Within MS0, tetragonal Pt₂OsV [P4/mmm] is found to have a density of states within about 0.2 eV of the Fermi level of 0.567 states/eV per atom, a mean Fermi velocity of 5.403 10⁵ m/s, a spin polarisation near the Fermi level of 26.77 % and a largest spin moment on one atom of 1.001 μB.
Within r2SCAN, fluorite-type PtSn2 [Fm-3m] (+2.4% biaxial strain in the (110) plane, other dimensions held) is found to have a density of states within about 0.2 eV of the Fermi level of 0.339 states/eV per atom, a mean Fermi velocity of 9.167 10⁵ m/s, an energy relative to the unstrained cell of 17.70 meV/atom and a mean in-plane stress, positive in tension of 4.987 GPa.